Calculated properties

gaseous TaO(OMe), name: methoxooxotantalum | binary-encounter-Bethe (BEB) theory on G0W0 levels//ωB97X-D3(BJ) (remark: not checked against measurements; spin-contaminated) | electron-impact TICS at 8 eV: 0.198 Å² | electron-impact TICS at 10 eV: 0.890 Å² | electron-impact TICS at 12 eV: 1.50 Å² | electron-impact TICS at 15 eV: 2.99 Å² | electron-impact TICS at 20 eV: 5.40 Å² | electron-impact TICS at 30 eV: 8.62 Å²
Ni2Si (Pnma), free-standing (010) slab, 0.37 nm thick,, 2 atomic layers | RPBE on rescaled r2SCAN geometries (remark: this method missed its lab check on elements' work functions) | electron work function: 4.61 eV
reaction NH2* → NH* + H* on Mo(321) precovered with 14.4 NH per nm², 1.11 nm² cell | r2SCAN+rVV10//rev-vdW-DF2 (remark: not checked against measurements; the search may have missed a lower arrangement of the layer) | reaction energy E_rxn, non-interacting separate adsorbates: 0.12 eV
SiO2 film on (1-100)-oriented 4H-SiC, added C atom (bonded to 3 C at 1.48 to 1.56 Å; 1.0 Å into the 4H-SiC from the interface) at interstitial C (charge -1; spin moment 1 μB; 0.9 Å into the 4H-SiC from the interface) in a stack | PBEsol ΔSCF on HSE06 geometries (remark: atoms' shifts narrowly missed their lab check; one small model of the interface; includes a wider rearrangement of the stack; atoms move off their sites; includes a move of the unpaired electrons, which photoemission may not show) | final-state (FS) part of the carbon 1s photoemission line shift from the interior average of the 4H-SiC in the absence of the defect: -0.57 eV